With HSE12, we obtain for a two-dimensional structure of Br1 Po1 Rh1 [C2/m, #12] (1 layer thick) a conduction band minimum below the vacuum level of 3.64 eV.
Calculations on a (101)-oriented surface of scheelite ZrGeO4 (8.8-Å-thick slab) with r²SCAN yield a conduction band minimum below the vacuum level of 2.46 eV.
Calculations on a (10-10)-oriented surface of Ag1 Br3 [R-3m, #166] (12.1-Å-thick slab) with r²SCAN yield a conduction band minimum below the vacuum level of 6.12 eV.
Calculations on a (001)-oriented surface of Cl3 K2 Tl1 [Immm, #71] (6.7-Å-thick slab) with r2SCAN+D3(BJ)-ATM yield a conduction band minimum below the vacuum level of 1.04 eV.
Calculations on a (110)-oriented surface of Au1 Ba2 Sb1 [Fm-3m, #225] (8.6-Å-thick slab) with PBEsol yield a conduction band minimum below the vacuum level of 2.79 eV.
Calculations on a (110)-oriented surface of Au1 Bi1 Ca2 [Fm-3m, #225] (5.3-Å-thick slab) with HSE06 yield a conduction band minimum below the vacuum level of 2.85 eV.
Calculations on a two-dimensional structure of As1 Sb1 Te3 [Pnma, #62] (1 layer thick) with sX-LDA yield a conduction band minimum below the vacuum level of 4.25 eV.
Calculations on a (110)-oriented surface of In6 P1 Sb5 [C2/m, #12] (7.9-Å-thick slab) with HSE06 (remark: doubtful: this k-mesh is coarse for a metal) yield a conduction band minimum below the vacuum level of 3.88 eV.
With optPBE-vdW, we obtain for a (110)-oriented surface of As1 Ga1 O4 [C2221, #20] (15.0-Å-thick slab) a conduction band minimum below the vacuum level of 5.40 eV.
Calculations on a (110)-oriented surface of Mo1 N3 Y1 [Pmc21, #26] (12.1-Å-thick slab) with r2SCAN+D3(BJ) yield a conduction band minimum below the vacuum level of 4.57 eV.
With r²SCAN, we obtain for a (11-20)-oriented surface of Be1 Cs4 P2 [R-3m, #166] (9.0-Å-thick slab) a conduction band minimum below the vacuum level of 1.54 eV.
With PBEsol, we obtain for a (11-20)-oriented surface of Br6 Pb1 Rb1 Tl1 [P312, #149] (7.5-Å-thick slab) a conduction band minimum below the vacuum level of 4.83 eV.
Calculations on the (100) surface of In2Al3P2As3 [C2] (4.5 Å film) with TM yield a conduction band minimum below the vacuum level of 4.55 eV.
Calculations on the (110) surface of GaAlNP [Pmc21] (12.1 Å film) with PBEsol yield a conduction band minimum below the vacuum level of 4.12 eV.
Calculations on a (100)-oriented surface of Ag2 Ba1 S2 Si1 Te2 [C2, #5] (17.8-Å-thick slab) with r2SCAN-L (remark: doubtful: the cells may differ in a second way, such as a distortion that only some of them made, so their differences needn't come from the stated change) yield a conduction band minimum below the vacuum level of 3.86 eV.
Calculations on a two-dimensional structure of ordered GaSe0.5S0.5 [P-3m1, #164] (3-layer stack) with rev-vdW-DF2 (remark: doubtful) yield a conduction band minimum below the vacuum level of 4.18 eV.